Computed values

r2SCAN+rVV10 run on amorphous titanium silicon oxide (Si/(Ti+Si) = 0.11) (remark: a learned potential made the glass) finished: mass density (ρ) = 3.675 g cm⁻³, Young's modulus = 106 GPa, average cation CN = 5.40, average distance between bonded atoms = 1.909 Å, energy of formation ΔEf = -3.24 eV atom⁻¹
r2SCAN+rVV10 run on a-Ge–Te–Se–S (21 at.% Ge, 29 at.% Te, 25 at.% Se and 25 at.% S) (remark: a learned potential made the glass) finished: mass density (ρ) = 4.267 g cm⁻³, Young's modulus = 17.0 GPa, average CN = 2.46, average distance between bonded atoms = 2.424 Å, energy of formation ΔEf = -0.120 eV atom⁻¹
r2SCAN+rVV10 run on amorphous B65Ba27Al8 oxide (remark: a learned potential made the glass) finished: mass density (ρ) = 3.551 g cm⁻³, Young's modulus = 44.6 GPa, average cation CN = 4.69, average distance between bonded atoms = 2.127 Å, energy of formation ΔEf = -2.85 eV atom⁻¹
r2SCAN meta-GGA run on a-W–Ni–B–P (33 at.% W, 25 at.% Ni, 17 at.% B and 25 at.% P) (remark: a learned potential made the glass) finished: mass density (ρ) = 11.24 g cm⁻³, average CN = 10.1, average distance between bonded atoms = 2.523 Å, energy of formation ΔEf = -0.0947 eV atom⁻¹
r2SCAN+D3 run on a-Ga–Ge–As–S (15 at.% Ga, 20 at.% Ge, 25 at.% As and 40 at.% S) (remark: a learned potential made the glass) finished: per-atom formation energy = -0.262 eV atom⁻¹
r2SCAN+rVV10 run on amorphous C71B29 at 2.231 g/cm³ (remark: a learned potential made the glass) finished: Young's modulus = 265 GPa, average CN = 3.39, average distance between bonded atoms = 1.536 Å, energy of formation ΔEf = 0.484 eV atom⁻¹, mean normal stress (positive in compression) = -2.5 GPa
a learned potential run on a-Si–As–Se–S (11.5 at.% Si, 24 at.% As, 23.2 at.% Se and 41.3 at.% S) finished: mass density (ρ) = 2.971 g cm⁻³, atomic density = 33.89 atoms/nm³, mean coordination number (MCN) = 2.472
r2SCAN+rVV10 run on amorphous Si oxynitride with 48% N (remark: a learned potential made the glass) finished: mass density (ρ) = 2.768 g cm⁻³, Young's modulus = 161 GPa, average cation CN = 4.01, average distance between bonded atoms = 1.691 Å, energy of formation ΔEf = -1.93 eV atom⁻¹
r2SCAN with HSE06's shift run on amorphous Si69La21Al10 oxide (remark: a learned potential made the glass) finished: refractive index (633 nm) = 1.631
r2SCAN with HSE06's shift run on a-Si-Y-Al-O-N (cation ratio Si:Y:Al = 72:23:5, N/(N+O) = 0.43) (remark: a learned potential made the glass) finished: computed optical band gap (Tauc) = 4.92 eV, refractive index (633 nm) = 1.864
r2SCAN with HSE06's shift run on a-Zr0.5Bi0.3Ti0.2Ox (remark: a learned potential made the glass) finished: computed optical band gap (Tauc) = 3.94 eV, refractive index (633 nm) = 2.273
r2SCAN+rVV10 run on a-Si0.5K0.3B0.12P0.08Ox (remark: a learned potential made the glass) finished: mass density (ρ) = 2.222 g cm⁻³, average cation CN = 4.68, average distance between bonded atoms = 2.133 Å, energy of formation ΔEf = -2.73 eV atom⁻¹
r2SCAN+rVV10 run on a-Hf0.59Al0.24Ta0.17Ox (remark: a learned potential made the glass) finished: mass density (ρ) = 8.058 g cm⁻³, Young's modulus = 145 GPa, average cation CN = 5.96, average distance between bonded atoms = 2.036 Å, energy of formation ΔEf = -3.48 eV atom⁻¹
r2SCAN+rVV10 run on amorphous Hf56Al24Si20 oxynitride with 50% N (remark: a learned potential made the glass) finished: mass density (ρ) = 7.320 g cm⁻³, Young's modulus = 166 GPa, average cation CN = 5.14, average distance between bonded atoms = 2.014 Å, energy of formation ΔEf = -2.44 eV atom⁻¹
r2SCAN with HSE06's shift run on amorphous Zr89Ti11 oxide (remark: a learned potential made the glass) finished: computed optical band gap (Tauc) = 4.42 eV, refractive index (633 nm) = 2.232
r2SCAN meta-GGA run on a-Zn0.42Ge0.29W0.2Ga0.09Ox (remark: a learned potential made the glass) finished: static relative permittivity = 9.99
r2SCAN meta-GGA run on a-Ni–N (83 at.% Ni and 17 at.% N) (remark: a learned potential made the glass) finished: mass density (ρ) = 8.199 g cm⁻³, average CN = 11.1, average distance between bonded atoms = 2.428 Å, energy of formation ΔEf = 0.161 eV atom⁻¹
r2SCAN meta-GGA run on Fe–Nb–B metallic glass (77 at.% Fe, 8 at.% Nb and 15 at.% B) (remark: a learned potential made the glass) finished: mass density (ρ) = 7.548 g cm⁻³, average CN = 12.2, average distance between bonded atoms = 2.541 Å, energy of formation ΔEf = 0.0653 eV atom⁻¹
r2SCAN with HSE06's shift run on amorphous arsenic-tellurium-selenium (50 at.% As, 30 at.% Te and 20 at.% Se) (remark: a learned potential made the glass) finished: refractive index (1550 nm) = 3.747
r2SCAN with HSE06's shift run on a-Si0.61Y0.39Ox (remark: a learned potential made the glass) finished: computed optical band gap (Tauc) = 6.45 eV, refractive index (633 nm) = 1.687
r2SCAN with HSE06's shift run on amorphous germanium-phosphorus-selenium (20 at.% Ge, 10 at.% P and 70 at.% Se) (remark: a learned potential made the glass; this method failed a lab check: Tauc gap, between like materials) finished: computed optical band gap (Tauc) = 1.57 eV
r2SCAN meta-GGA run on Fe–B metallic glass (85 at.% Fe and 15 at.% B) (remark: a learned potential made the glass) finished: mass density (ρ) = 7.419 g cm⁻³, average CN = 12.2, average distance between bonded atoms = 2.500 Å, energy of formation ΔEf = 0.0642 eV atom⁻¹
r2SCAN+rVV10 run on a-La0.68Ta0.27Hf0.05Ox (remark: a learned potential made the glass) finished: mass density (ρ) = 6.904 g cm⁻³, Young's modulus = 74.6 GPa, average cation CN = 6.53, average distance between bonded atoms = 2.344 Å, energy of formation ΔEf = -3.58 eV atom⁻¹
r2SCAN+rVV10 run on a-Ge–Si–Te–S (11 at.% Ge, 6 at.% Si, 65 at.% Te and 18 at.% S) (remark: a learned potential made the glass) finished: mass density (ρ) = 4.751 g cm⁻³, Young's modulus = 15.5 GPa, average CN = 2.45, average distance between bonded atoms = 2.578 Å, energy of formation ΔEf = -0.0610 eV atom⁻¹
r2SCAN+rVV10 run on a-Ge–Te–Se (5 at.% Ge, 55 at.% Te and 40 at.% Se) (remark: a learned potential made the glass) finished: mass density (ρ) = 5.211 g cm⁻³, Young's modulus = 17.7 GPa, average CN = 2.27, average distance between bonded atoms = 2.635 Å, energy of formation ΔEf = 0.0598 eV atom⁻¹
r2SCAN meta-GGA run on amorphous Ca70Zr20Mg10 (remark: a learned potential made the glass) finished: mass density (ρ) = 2.183 g cm⁻³, average CN = 12.3, average distance between bonded atoms = 3.715 Å, energy of formation ΔEf = 0.144 eV atom⁻¹
r2SCAN meta-GGA run on a-Si0.72B0.22Mg0.06Ox (remark: a learned potential made the glass) finished: static relative permittivity = 3.96
r2SCAN meta-GGA run on a-Si-Al-Y-O-N (cation ratio Si:Al:Y = 56:29:15, N/(N+O) = 0.18) (remark: a learned potential made the glass) finished: static relative permittivity = 7.89
r2SCAN with HSE06's shift run on amorphous Zn44Si30W20Sn6 oxide (remark: a learned potential made the glass) finished: computed optical band gap (Tauc) = 4.31 eV, refractive index (633 nm) = 1.798
r2SCAN with HSE06's shift run on amorphous Zr59Nb23Ta18 oxide (remark: a learned potential made the glass) finished: computed optical band gap (Tauc) = 4.45 eV, refractive index (633 nm) = 2.194
r2SCAN with HSE06's shift run on amorphous Ga39Ta33Hf28 oxide (remark: a learned potential made the glass) finished: computed optical band gap (Tauc) = 4.99 eV, refractive index (633 nm) = 2.000
r2SCAN meta-GGA run on a-Ge–As–Te–S (25 at.% Ge, 5 at.% As, 25 at.% Te and 45 at.% S) (remark: a learned potential made the glass) finished: static relative permittivity = 10.5